Calculated properties

[r²SCAN+rVV10] amorphous HfSiO4, reaction Si-O + H2 → Si-H + H-O of one molecule with one Si-O bond, at one 1.59 Å bond picked for a low transition state, with the attacked Si bonded to 4 O, and the leaving O to 1 Si and 1 Hf at an angle of 103° to the bond (remark: this method missed its lab check on reaction energies; a learned potential made the glass; other bonds change too; the search is unsure in glasses with a metal; the attacked bond doesn't fully break): Gibbs free energy of reaction at 25 °C with each gas at 1 bar = 1.09 eV, Gibbs free energy of reaction at 400 °C with each gas at 1 bar = 1.58 eV, Gibbs free energy of reaction at 900 °C with each gas at 1 bar = 2.23 eV